| formula | symmetry | system | theory | remark | result |
|---|---|---|---|---|---|
| gas-phase ion-pair formation e⁻ + SnH2(thf) → SnH2⁻ + THF⁺ + e⁻ | - | thf: tetrahydrofuran | CCSD(T)//ωB97X-D3(BJ) | not checked against measurements | thermochemical threshold energy at 0 K 8.97 eV |
| bare monoclinic HfO2(-111) | - | ordered monolayer of the sulfonic acid C18H38O3S (R-SO3H → RSO3* + H*, R = octadecyl, H* on a surface anion), 2.29 molecules per nm², 1 per cell | rev-vdW-DF2 | this kind of calculation missed its lab check | monolayer thickness (from the uncoated surface's top atom to the molecules', not counting H) 11.0 Å |
| polar orthorhombic Hf0.5Zr0.5O2 with Ge substituting for 6.25% of the cations | - | (111) film at 0% biaxial strain, one quasi-random Hf15Zr15Ge2O64 cell | HSE06 on r²SCAN+rVV10 geometries | not checked against measurements | theoretical band gap (counting any defect levels) 5.56 eV |
| amorphous oxide with a metal composition of In:Ga:Zn = 3:1:1 | - | In atom (bonded to 6 O; 3.78 Å from the defect) at interstitial H (charge -1; as H on metal; nearest metals In at 2.0 Å, In at 2.0 Å, In at 2.8 Å, In at 2.9 Å and In at 3.0 Å) | LAK on r²SCAN geometries | such values missed their lab check, which had only other elements; a learned potential made the glass; usually not the lowest form at this charge; includes a lasting rearrangement of the glass | quadrupole coupling C_Q of ¹¹⁵In 196 MHz |
| AlCu3 | Pmmn | freestanding 0.21-nm-thick (100)-oriented thin film, with the a axis shorter than b, 1 atomic layer, 300 K, current along [001] | DFT (r2SCAN) | not checked against measurements | ballistic conductance per width (Fermi level shifted by -0.2 eV) 3.81 G₀/nm; ballistic conductance per width (Fermi level shifted by -0.1 eV) 3.95 G₀/nm; ballistic conductance per width (Fermi level shifted by +0.1 eV) 4.23 G₀/nm; ballistic conductance per width (Fermi level shifted by +0.2 eV) 4.25 G₀/nm |
| a-InZnO (In:Zn = 1:3) | - | In atom (bonded to 6 O at 2.16 to 2.34 Å), defect-free, quenched sample 4 | HSE06 on r²SCAN geometries | such values missed their lab check, which had only other elements; a learned potential made the glass | quadrupole coupling C_Q of ¹¹⁵In 133 MHz |
| the aqueous equilibrium [W(OH)3(H2O)3]⁺ ⇌ [W(OH)4(H2O)2] + H⁺ | - | - | PBE0-D3(BJ)/SMD//B3LYP-D4 with 12 explicit outer waters | the same calculation in ωB97M-V/SMD missed its lab check; the method's mean absolute error on like measurements is 2.2 log units | pKa at 25 °C 3.2 |
| In on Si's site near the interface of SiO2 on Si(001) | - | 3.6 Å into the Si from interface 1 | HISS | one site in one model; one charge is only metastable; the same calculation in HSE06 missed its lab check | transition level above valence band of Si (+1/0) -0.10 eV |
| a-GaZnO (Ga:Zn = 1:5) | - | Ga atom (neighbours O at 1.78, 1.81 and 1.89 Å; H at 1.66 Å; nearest metal Zn at 2.82 Å; 1.66 Å from the defect) at an O vacancy holding two H (charge 0; as two H on metals; the missing O was bonded to 2 Ga and 1 Zn; nearest metals Ga at 1.7 Å, Zn at 1.9 Å, Ga at 2.9 Å, Zn at 3.4 Å and Zn at 3.6 Å) | HSE06 on r²SCAN geometries | such values missed their lab check; a learned potential made the glass; includes a lasting rearrangement of the glass | quadrupole coupling C_Q of ⁷¹Ga -23.4 MHz; field-gradient asymmetry η 0.69 |
| layered hexagonal (held flat) ZnO with uncompensated vacancies on 6.25% of the O sites | - | stress-free, Zn48O45 cell | DFT-PBEsol | not checked against measurements | energy relative to the wurtzite phase 131.6 meV per formula unit |
| dissociative electron attachment to gas-phase SnCl2(CO) producing SnCl2⁻ and CO | - | - | CCSD(T)//ωB97X-D3(BJ) | not checked against measurements | thermochemical threshold energy at 0 K -1.42 eV |
| the gas-phase ion-pair formation e⁻ + VOF3 → VF3⁺ + O⁻ + e⁻ | - | - | ωB97M-V//ωB97X-D3(BJ) | not checked against measurements; unsure, as CCSD(T) disagrees | thermochemical threshold energy at 0 K 13.92 eV |